DFT results

monoclinic hafnium oxide in #14, F–H defect pair (F_i–H_i), charge +1, spin 1/2, about C1 symmetry, nucleus: O with 3 Hf at 2.07 to 2.16 Å and 1 O at 2.23 Å, 2.23 Å from the atom with the most spin by r2SCAN on HSE06 geometries (remark: in a test radical the isotropic part was over 25% off the all-electron value) -> a_iso(¹⁷O) -62.2 MHz, b(¹⁷O) in A∥ = a + 2b -37.1 MHz
α-quartz silica, B-for-Si substitution (BSi), charge +1, spin 1, about C2 symmetry, nucleus: O with 1 B at 1.41 Å and 1 Si at 1.66 Å, 2.2 Å from the atom with the most spin, mean of 2 alike by PBEsol on HSE06 geometries (remark: a lower, rearranged state exists; HSE06, which gave the structure, may spread the hole too far) -> a_iso(¹⁷O) -15.8 MHz, b(¹⁷O) in A∥ = a + 2b -21.8 MHz, ¹⁷O nuclear quadrupole coupling e²Qq/h 5.34 MHz, Voronoi spin population of the atom 0.316 electrons